DFT results

| Crystal | System | Method | Remark | Result |
|---|---|---|---|---|
| gas-phase ion-pair formation e⁻ + GeCl3(NMe2) → GeCl3⁻ + NMe2⁺ + e⁻ | - | PBE0-D3(BJ)//ωB97X-D3(BJ) | not checked against measurements; a ground state's spin is unsure; the ion is taken intact, though it has a lower isomer | thermodynamic energy threshold E_thr at 0 K 7.85 eV |
| first transition state in the aqueous cleavage of the Si-N bond of SiH(NH2)2-NHSiH3 (a cluster model of hydrogen-rich nitride or polysilazane) by water (helped by H3PO4) | 3 further explicit waters, etchant at 1 mol/L, associative path; at this point: Si-O forms | B3LYP-D4/C-PCM | - | distance between the central Si and the leaving N 1.709 Å; imaginary frequency magnitude 102 cm^-1; length of the forming Si–O bond 2.409 Å; entering group–reaction centre–leaving group angle 82 degrees |